Simulation summary

Boltzmann equation in PET-MAD, on a structure that the potential relaxed and DFT didn't run on AgCuIn2Te4 (I-4), temperature: 300 finished: relative coherence contribution to the lattice thermal conductivity at 300 K (BTE, machine-learned potential) = 2.52 %, 4ph share of the total scattering rate of heat-carrying phonons at 300 K (phonon BTE with an ML potential) = 23.5 %, κ-weighted median phonon MFP (MLIP, BTE, 300 K) = 97.6 nm, lattice thermal conductivity along the a axis at 300 K from the Boltzmann transport equation with a machine learning interatomic potential = 3.25 W/m·K, lattice thermal conductivity along the b axis at 300 K from the Boltzmann transport equation with a machine-learning potential = 3.25 W/m·K, c-axis lattice thermal conductivity at 300 K from the Boltzmann transport equation with a machine-learned potential = 3.16 W/m·K
r2SCAN run on Fe8NiRh3 (P4/mmm), (113) surface finished: E_surf = 2.26 J/m²
r2SCAN, from the Fermi surface run on MgRu (P4/mmm) finished: mean free-carrier plasma frequency ω_pl = 5.93 eV
r2SCAN run on ZrNb2O (P4/nmm) finished: average volume per atom = 15.2 Å3/atom
r2SCAN+rVV10 run on TeSeO4 (Cc) finished: net magnetic moment μ = 0.00 μB per atom
HSE06 run on Pb4TiGe3O12 (R3m) finished: calculated E_g^dir = 2.47 eV
r2SCAN run on Ta6Si5 (Ibam) finished: net magnetic moment μ = 0.00 μB per atom
r2SCAN+U run on B1 MnO finished: net magnetic moment μ = 0.00 μB per atom
r2SCAN run on Be2Mn2Al3Rh5Se16(010) surface (P2/m) finished: E_surf = 0.74 J/m²
r2SCAN run on Zr2CuGa3(40-1) surface (Cm) finished: E_surf = 1.74 J/m²
r2SCAN+rVV10, from the Fermi surface run on NiNb8PTe8 (Pba2) finished: mean free-carrier plasma frequency ω_pl = 1.82 eV
r2SCAN run on Pt2HfAl (P63/mmc) finished: net magnetic moment μ = 0.00 μB per atom
r2SCAN+rVV10 run on Ni2RhIr2 (C2/m) finished: formation energy = 0.01 eV per atom
HSE06 run on Ba6NiHf5O18 (R-3m) finished: calculated E_g^dir = 3.34 eV, bandgap calculated with spin–orbit coupling (SOC) = 3.10 eV
DD-r2SCANH with spin-orbit coupling run on Cs3Al3OSe4S (P21/c) finished: calculated E_gap = 4.85 eV
HSE06 run on Ti2GeO6 (P42/mnm) finished: calculated E_gap = 2.97 eV
the Bethe-Salpeter equation (on r2SCAN's bands) run on Sr2InO(OH)3 (R3m), gap: G0W0 finished: Bethe-Salpeter binding energy E_b of the first singlet exciton = 0.604 eV, E(first bright exciton) − E(S_1) = 0.000 meV, energy of the first non-dark singlet exciton relative to the lowest singlet = 0.000 meV, total oscillator strength of the lowest bright exciton = 3.42 per nm³, oscillator strength of the first bright exciton along its strongest polarization direction = 5.1 per nm³, energy of the lowest singlet exciton relative to the lowest triplet = 298.5 meV
r2SCAN run on Ti5N2 (C2/c) finished: crystallographic density D_x = 4.83 g/cc, energy above the lowest-energy combination of other phases = 30 meV per atom, E_coh = 5.93 eV per atom, electronic density of states at the Fermi level N(E_F) = 0.52 per eV per atom
HSE06 run on Mg11Zn(NO3)2(OH)14F8 (P1) finished: calculated E_g^dir = 4.70 eV
r2SCAN run on D023 HfAl3 finished: net magnetic moment μ = 0.00 μB per atom
DD-RSH-CAM run on MgBe3O4 (Pmn21) finished: calculated E_gap = 9.86 eV
r2SCAN+rVV10 run on CsHgBr3 (Pm-3m) finished: formation energy = -1.17 eV per atom
r2SCAN, harmonic run on SrTi2O5 (Cmcm) finished: maximum phonon energy ħω_max (r²SCAN) = 757 cm^-1, minimum phonon frequency at zone-boundary points that double the primitive cell (r2SCAN, imaginary shown as negative) = 34 cm^-1, edge wavenumber ratio ν_high/ν_low for the first gap in the r2SCAN lattice vibration spectrum (1 in the absence of a gap) = 1
Boltzmann equation in r2SCAN run on Ag2MgSiTe4 (Pmn21) finished: proportion of κ_L due to wave-like phonon tunnelling at 300 K (Boltzmann equation, r2SCAN) = 10.73 %, ratio of maximum to minimum directional lattice thermal conductivity at 300 K from the Boltzmann transport equation with the r2SCAN functional = 1.27, smallest principal value of the lattice thermal conductivity tensor at 300 K from the Boltzmann transport equation with r²SCAN = 0.78 W/m·K, mean fractional phonon linewidth ⟨Γ/ω⟩ at T = 300 K from r²SCAN = 3.8 %, average κ_L at 300 K (BTE, r2SCAN) = 0.88 W/m·K
r2SCAN run on Zn3Se2S (Cc) finished: G-modulus = 32 GPa, Young's modulus E = 83 GPa
HSE06 run on rutile-type TeO2 finished: formation energy = -0.56 eV per atom; vs experimental value: TeO2 (P41212): formation enthalpy -321 kJ/mol (298 K)
r2SCAN run on CaTiSiF2 (P3m1) finished: electronic dielectric constant = 14.76, lowest zone-center optical phonon frequency = 123 cm^-1, maximum zone-center phonon frequency with LO-TO splitting = 452 cm^-1, lowest polar phonon frequency = 123 cm^-1, static birefringence = 4.28
r2SCAN run on TlO (R-3m) finished: calculated E_g^dir = 0.44 eV
strained cells' stresses (r2SCAN) run on Cu2CdSiTe2S2 (C2) finished: longitudinal elastic constant c_l (input to AMSET) = 101 GPa
r2SCAN run on RbZnBrCl2 (Pnma) finished: average volume per atom = 30.4 Å3/atom
r2SCAN+U run on Ni2Al2Ge2O9 (P-3c1) finished: average volume per atom = 9.2 Å3/atom
HSE06+D3 run on BeI2 (Ibam) finished: calculated E_g^dir = 4.76 eV, bandgap calculated with spin–orbit coupling (SOC) = 4.25 eV, crystallographic density D_x = 4.55 g/cc, energy above the lowest-energy combination of other phases = 16 meV per atom; vs experimental value: density 4.325 g/cm³ (orthorhombic, 298 K)